Calculated properties

At the PBE level, the (010) surface of Au2InSb (P21/m) (8.6 Å film) shows a surface formation energy of 0.3 J/m^2.